Calculations on U2FeSb4 (P-4m2) with GGA-PBE yield a volume of 24.2 Å³/atom.
With r2SCAN+rVV10, we obtain for vanadium(III) oxide hydroxide (VO(OH)) (Pmn21) a largest atomic moment of 1.54 μB, a magnetisation of 0.72 T, a size of the spin polarisation at Fermi level of 100 % and a lead of parallel spins over the best other order of 20 meV per magnetic atom.